DFT results

BaAgAs (P63/mmc) by r²SCAN → bulk modulus B_0 50 GPa